According to MACE-MPA-0 (machine-learned potential), rhombohedral CuCdSn2O6 (R3) has a c11 of 218.3 GPa, a c12 of 139.9 GPa, a c13 of 80.27 GPa, a c33 of 153.4 GPa and a c44 of -12.84 GPa.